Sr4Mg4Ga3Sn intermetallic in Pm was studied in r²SCAN, where its energy of formation equals -0.43 eV per atom. Cs2O6PtTe in P-3m1 was studied in r²SCAN-L, where its energy of formation equals -1.28 eV per atom. Within r²SCAN-L, the palladium nickel silicide PdNi6Si4 in P3m1 (remark: doubtful: it includes the strain energy of another functional's geometry) is found to have an energy of formation of -0.32 eV per atom. MgRuPtIn in P4/mmm was studied in r²SCAN, where its energy of formation equals -0.33 eV per atom.